{"compound": "PtAl", "space_group": "P4/mmm", "method": "PBE", "DOS near E_F (about ±0.2 eV) [states/eV per atom]": 0.348, "average v_F [10⁵ m/s]": 8.761}
{"compound": "orthorhombic W2Co2BP(010)", "space_group": "Pmn2_1", "system": "11.7 Å slab", "method": "PW91", "DOS near E_F (about ±0.2 eV) [states/eV per atom]": 0.841}
{"compound": "tetragonal Co2ZrSi2(100)", "space_group": "I4/mmm", "system": "5.6 Å slab", "method": "rev-vdW-DF2", "DOS near E_F (about ±0.2 eV) [states/eV per atom]": 1.066}
{"compound": "NiCuAl", "space_group": "I4mm", "system": "(110) surface, 10.3 Å film", "method": "LDA", "DOS near E_F (about ±0.2 eV) [states/eV per atom]": 0.499}